Q: What does r²SCAN give for orthorhombic Mg<sub>5</sub>Sc [Cmmm, no. 65]?
A: The Fermi-level density of states is 0.58 per eV per atom.

Task: estimate the r²SCAN result for Y2NbNi9 [P4/mmm].
Answer: Fermi-level density of states 0.23 per eV per atom